reaction [Ti(OH)$_4$(H$_2$O)$_2$] + Br⁻ + H⁺ ⇌ [TiBr(OH)$_3$(H$_2$O)$_2$] + H$_2$O in aqueous solution by PBE0-D3(BJ)/SMD//B3LYP-D4 with no outer waters and a literature proton hydration energy (remark: not checked against measurements, and ωB97M-V/SMD's mean absolute error on binding constants is 8.1 log units) -> decimal logarithm of the equilibrium constant K at 25 °C 9.1